Crystal	Symmetry	Method	Energy of formation [eV/atom]
orthorhombic Ca2RhCuGa	Imm2	LDA	-0.49
Mg2Ge4S3Se3	Cm	HSE06	-0.55